Computed values

[DFT-HSE06] trigonal NiHgBaF6 in P-31c: largest sphere-integrated Ni moment magnitude = 1.76 μ_B
[DFT-HSE06] Rb3MoF7 in Cm: largest sphere-integrated Mo moment magnitude = 1.18 μ_B
[DFT-HSE06] hexagonal CoFrCl3 in P6_3/mmc: largest sphere-integrated Co moment magnitude = 2.68 μ_B
[DFT-HSE06] monoclinic AuSO4 in C2/c: largest sphere-integrated Au moment magnitude = 0.57 μ_B
[DFT-HSE06] monoclinic CrMn3Li3O8 in C2/m: largest sphere-integrated Mn moment magnitude = 3.33 μ_B, largest sphere-integrated Cr moment magnitude = 2.40 μ_B, largest sphere-integrated O moment magnitude = 0.13 μ_B
[DFT-HSE06] monoclinic ScCoRbCl6 in C2: largest sphere-integrated Co moment magnitude = 2.69 μ_B
[DFT-HSE06] monoclinic PtNiCa2O6 in P2_1/c: largest sphere-integrated Ni moment magnitude = 1.57 μ_B, largest sphere-integrated Pt moment magnitude = 0.54 μ_B, largest sphere-integrated O moment magnitude = 0.15 μ_B
[DFT-HSE06] orthorhombic CrLi4O4 in Cmcm: largest sphere-integrated Cr moment magnitude = 1.56 μ_B